Simulation summary

HISS+SOC gives CaInLi2 (space group No. 225) a calculated band gap of 0.00 eV.
HSE06 predicts that ilmenite-type NaNbO3 (space group R-3) has a calculated band gap of 5.63 eV. Measurements on NaNbO3 (Pbcm) find a band gap of 3.4 eV (photoconductivity).
PBEsol predicts that Mg3ScY2 (space group No. 123) has a calculated band gap of 0.00 eV.
HSE12s+SOC predicts that ordered PbGe0.5Si3.5 (space group No. 160) has a calculated band gap of 0.00 eV.
r²SCAN+SOC gives Bi4SeTe5 (space group R-3m) (remark: doubtful: the gap is so narrow that the bands may be crossed or inverted) a calculated band gap of 0.14 eV.
GLLB-SC predicts that Ge2Se6Sn (space group No. 15) has a calculated band gap of 2.29 eV.
HSE06 predicts that AgCs3Cu3K (space group No. 25) has a calculated band gap of 0.00 eV.
HSE06 gives Ca8LiPd3 (space group No. 89) a calculated band gap of 0.00 eV.